Calculated properties

Q: What does rev-vdW-DF2 give for Na2La2SbCl5 (space group I4/mmm) (at 2 GPa)?
A: The volume is 31 Å^3/atom.

Task: estimate the DFT-r2SCAN result for Al$_3$VZr$_2$ (space group R$\bar{3}$m, no. 166) (ferromagnetic (10$\bar{1}$1) planes stacked antiferromagnetically).
Answer: magnetic moment 0.0 μB/atom